{"compound": "a-InGaZnO₄ obtained at a quenching rate of 270 K ps⁻¹", "system": "In atom (bonded to 5 O; 3.91 Å from the defect) at an O vacancy holding one H (charge -1; as H on metal; the missing O was bonded to 1 In, 1 Ga and 1 Zn; nearest metals Zn at 1.5 Å, Ga at 2.0 Å, In at 2.8 Å, In at 3.2 Å and Ga at 3.3 Å)", "method": "LAK on r²SCAN geometries", "remark": "such values missed their lab check, which had only other elements; a learned potential made the glass; it may ionize in a larger cell; metals trap two of the electrons, and in HSE06 such forms are almost never as stable as charge +1", "¹¹⁵In nuclear quadrupole coupling constant (C_Q) [MHz]": -248}
{"compound": "amorphous In-Ga-Zn-O (In:Ga:Zn = 2:1:2)", "system": "In atom (bonded to 5 O at 2.10 to 2.25 Å), defect-free, melt-quenched sample 1", "method": "r²SCAN with semicore states", "remark": "such values missed their lab check, which had only other elements; a learned potential made the glass", "¹¹⁵In nuclear quadrupole coupling constant (C_Q) [MHz]": 213}
{"compound": "amorphous In-Ga-Zn-O (In:Ga:Zn = 1:2:1)", "system": "In atom (neighbours O at 2.13, 2.14, 2.17, 2.22 and 2.24 Å; nearest metal Zn at 3.18 Å; 2.02 Å from the defect) at an O vacancy (charge +2; the missing O was bonded to 2 In and 1 Ga; nearest metals Ga at 2.0 Å, In at 2.0 Å, In at 2.9 Å, In at 3.4 Å and Ga at 3.5 Å)", "method": "r²SCAN", "remark": "such values missed their lab check, which had only other elements; a learned potential made the glass; includes a lasting rearrangement of the glass", "¹¹⁵In nuclear quadrupole coupling constant (C_Q) [MHz]": -156, "asymmetry parameter η of the electric field gradient tensor": 0.72}
{"compound": "amorphous In-Ga-Zn oxide (In:Ga:Zn = 4:2:3)", "system": "In atom (neighbours O at 2.10, 2.18, 2.20, 2.24 and 2.27 Å; H at 1.87 Å; nearest metal In at 2.98 Å; 1.87 Å from the defect) at an O vacancy holding two H (charge 0; as two H on metals; the missing O was bonded to 3 In; nearest metals In at 1.9 Å, In at 2.2 Å, In at 2.3 Å, Zn at 2.9 Å and Zn at 3.2 Å)", "method": "LAK on r²SCAN geometries", "remark": "such values missed their lab check, which had only other elements; a learned potential made the glass", "¹¹⁵In nuclear quadrupole coupling constant (C_Q) [MHz]": 174, "asymmetry parameter η of the electric field gradient tensor": 0.50}
{"compound": "amorphous In-Ga-Zn-O (In:Ga:Zn = 1:1:2)", "system": "In atom (with a share of the trapped electrons; neighbours O at 2.07, 2.27, 2.28 and 2.32 Å; nearest metal Zn at 2.56 Å; 1.97 Å from the defect) at an O vacancy holding one H (charge -1; as H on metal; the missing O was bonded to 1 In and 2 Zn; nearest metals Zn at 1.6 Å, Zn at 1.9 Å, In at 2.0 Å, Zn at 3.0 Å and Zn at 3.1 Å)", "method": "r²SCAN", "remark": "such values missed their lab check, which had only other elements; a learned potential made the glass; it may ionize in a larger cell; metals trap two of the electrons, and in HSE06 such forms are almost never as stable as charge +1", "¹¹⁵In nuclear quadrupole coupling constant (C_Q) [MHz]": -422, "asymmetry parameter η of the electric field gradient tensor": 0.40}
{"compound": "amorphous In-Ga-Zn-O (In:Ga:Zn = 3:1:1)", "system": "In atom (bonded to 5 O; 3.88 Å from the defect) at an O vacancy (charge +2; the missing O was bonded to 2 In, 1 Ga and 1 Zn; nearest metals Zn at 2.1 Å, In at 2.5 Å, In at 2.5 Å, Ga at 2.7 Å and In at 3.5 Å)", "method": "LAK on r²SCAN geometries", "remark": "such values missed their lab check, which had only other elements; a learned potential made the glass; includes a lasting rearrangement of the glass", "¹¹⁵In nuclear quadrupole coupling constant (C_Q) [MHz]": 256}
{"compound": "a-In-Ga-O (cation ratio In:Ga = 2:1)", "system": "In atom (bonded to 5 O; 3.60 Å from the defect) at an O vacancy (charge 0; the missing O was bonded to 1 In and 2 Ga; nearest metals Ga at 2.0 Å, In at 2.1 Å, Ga at 2.3 Å, In at 2.4 Å and In at 3.2 Å)", "method": "LAK on r²SCAN geometries", "remark": "such values missed their lab check, which had only other elements; a learned potential made the glass", "¹¹⁵In nuclear quadrupole coupling constant (C_Q) [MHz]": 164}
{"compound": "amorphous In-Ga-Zn-O (In:Ga:Zn = 10:1:1)", "system": "In atom (bonded to 6 O; 3.47 Å from the defect) at an O vacancy (charge 0; the missing O was bonded to 2 In and 1 Zn; nearest metals In at 1.7 Å, In at 1.9 Å, Zn at 2.1 Å, In at 3.4 Å and In at 3.5 Å)", "method": "LAK on r²SCAN geometries", "remark": "such values missed their lab check, which had only other elements; a learned potential made the glass; it may ionize in a larger cell", "¹¹⁵In nuclear quadrupole coupling constant (C_Q) [MHz]": -85}
{"compound": "amorphous In-Ga-Zn-O (In:Ga:Zn = 3:1:2)", "system": "In atom (bonded to 6 O at 2.12 to 2.27 Å), defect-free, melt-quenched sample 7", "method": "r²SCAN with semicore states", "remark": "such values missed their lab check, which had only other elements; a learned potential made the glass; the sign means little, as η is near 1", "¹¹⁵In nuclear quadrupole coupling constant (C_Q) [MHz]": -132}
{"compound": "amorphous In-Ga-Zn-O (In:Ga:Zn = 5:1:3)", "system": "In atom (bonded to 6 O; 3.90 Å from the defect) at interstitial H (charge -1; as H on metal; nearest metals Zn at 1.7 Å, Zn at 1.8 Å, Zn at 1.9 Å, In at 3.3 Å and In at 3.3 Å)", "method": "r²SCAN", "remark": "such values missed their lab check, which had only other elements; a learned potential made the glass; usually not the lowest form at this charge", "¹¹⁵In nuclear quadrupole coupling constant (C_Q) [MHz]": 167, "asymmetry parameter η of the electric field gradient tensor": 0.32}
{"compound": "amorphous In-Ga-Zn oxide (In:Ga:Zn = 2:1:1)", "system": "In atom (bonded to 6 O at 2.08 to 2.64 Å), defect-free, quenched sample 4", "method": "LAK on r²SCAN geometries", "remark": "such values missed their lab check, which had only other elements; a learned potential made the glass", "¹¹⁵In nuclear quadrupole coupling constant (C_Q) [MHz]": -241}
{"compound": "amorphous In-Ga-Zn-O (In:Ga:Zn = 2:2:1)", "system": "In atom (bonded to 5 O; 3.40 Å from the defect) at interstitial H (charge -1; as H on metal; nearest metals In at 1.8 Å, Ga at 1.9 Å, Zn at 3.3 Å, In at 3.4 Å and In at 3.4 Å)", "method": "LAK on r²SCAN geometries", "remark": "such values missed their lab check, which had only other elements; a learned potential made the glass; usually not the lowest form at this charge; includes a lasting rearrangement of the glass", "¹¹⁵In nuclear quadrupole coupling constant (C_Q) [MHz]": -93}